Calculated properties

silver iron fluoride Ag2FeF6 (space group C2/m) by r2SCAN+U => resistivity–mean free path product along the worst axis 180 ×10⁻¹⁶ Ω m², spin polarization of the current 100 %
protactinium plutonium oxide Pa2PuO7 (space group R-3m) by DFT-r2SCAN => m_h* (ab plane) 3.5 m0
palladium indium silicide Pd2InSi (space group P2_1/c) by DFT-r2SCAN => Pd 4d partial density of states at the Fermi level per eV per Pd atom 0.15, In 5s partial density of states at the Fermi level per eV per In atom 0.053, In 5p partial density of states at the Fermi level per eV per In atom 0.22, Si 3p partial density of states at the Fermi level per eV per Si atom 0.24
stannite Cu2ZnSiTe4 by r2SCAN+rVV10 => mean atoms-in-molecules (AIM) basin volume for Cu 16.6 Å³, mean atoms-in-molecules (AIM) basin volume for Zn 17.1 Å³, mean atoms-in-molecules (AIM) basin volume for Si 17.3 Å³, mean atoms-in-molecules (AIM) basin volume for Te 35.5 Å³
intermetallic SrIn4 (space group C2/m) by DFT-r2SCAN => L* (CIELAB colour) 83, color coordinate a* 1, color parameter b* -4, C* (CIELAB color) 4
radium manganese sulfide RaMnS2 (space group Cmcm) by DFT-r2SCAN => average spin moment per Mn atom including induced moments 4.78 μB
lanthanum cobalt titanium oxide La2CoTiO6 (space group P2_1/c) by r2SCAN+U => spacing between the uppermost valence band and the next one of like spin 0.00 eV
Ge2AsS2 (space group C2/m) by r2SCAN+rVV10 => mean imaginary dielectric constant ε₂ due to interband transitions at wavelengths of 800 to 2500 nm 5.0
calcium iron silicide Ca2FeSi2 (space group C2/m) by DFT-r2SCAN => bulk elastic modulus 61 GPa
barium platinum silicide BaPt4Si12 (space group Im-3) by DFT-r2SCAN => DOS at E_F with SOC 0.48 per eV per atom
intermetallic NdPt3 (space group Pm-3m) by DFT-r2SCAN => density of states at the Fermi level 0.66 per eV per atom
intermetallic Sr2PtZn3 (space group Fmmm) by DFT-r2SCAN => DOS at E_F with SOC 0.48 per eV per atom
V2Sb (space group I4/mmm), 121Sb Mössbauer spectrum by DFT-r2SCAN => antimony isomer shift referenced to InSb 1.76 mm/s, quadrupole coupling eQV_zz at the Sb site 4.25 mm/s, zz component of the Sb electric-field-gradient tensor in its principal axis system -9.69 ×10²¹ V/m², quadrupole asymmetry parameter for antimony 0.00
lithium strontium lead oxide Li2SrPbO4 (space group I-42m) by DFT-r2SCAN => m_e* (DOS) 0.58 m0, effective density of states at the conduction band edge at room temperature 1.1e+19 per cm³, energy distance from the lowest conduction band to the next 4.11 eV, hole mass 2.8 m0, hole density-of-states effective mass 5.3 m0, effective density of states at the valence band edge at room temperature 3e+20 per cm³
RbNpO2(CO3) (space group Pmn2_1) by r2SCAN+U => local magnetic moment on Np 1.57 μB
Ce3EuO4Cl4 (space group Pmm2) by r2SCAN+U => E_above_hull 0.0 meV per atom, crystal density 5.75 g/cm³
intermetallic PtZnGa (space group P4/nmm) by DFT-r2SCAN => R(450 nm) 65 %, R(550 nm) 80 %, R(633 nm) 84 %, R(650 nm) 84 %
intermetallic Sr4Ag3Al (space group Pmm2) by DFT-r2SCAN => L* (CIELAB colour) 83, color coordinate a* -4, color parameter b* 8, C* (CIELAB color) 9
actinium aluminum titanium oxide Ac3Al2TiO9 (space group C2/m) by DFT-HSE06 => theoretical minimum direct energy gap 2.34 eV, theoretical band-gap energy (incl. SOC) 2.23 eV
SnSb3Se6 (space group P2_1/m) by r2SCAN+rVV10 => zz component of the Sn electric-field-gradient tensor in its principal axis system -4.39 ×10²¹ V/m², quadrupole asymmetry parameter for tin 0.00
RhPdCu6 (space group P4/mmm) by DFT-r2SCAN => R(450 nm) 56 %, R(550 nm) 60 %, R(633 nm) 63 %, R(650 nm) 64 %
barium calcium indium iodide BaCaIn2I6 (space group R3) by r2SCAN+rVV10 => E_above_hull 87 meV per atom, cohesion energy 3.15 eV/atom, crystal density 4.21 g/cm³, formation energy per atom including spin-orbit coupling -1.287 eV/atom
magnesium zirconium platinum antimonide MgZrPt2Sb2 (space group I-42d) by DFT-r2SCAN => bulk elastic modulus 122 GPa
TaW2Se4S2 (space group R3m) by r2SCAN+rVV10 => saturation magnetic polarisation J_s 0.036 T, degree of spin polarisation at the Fermi energy -44 %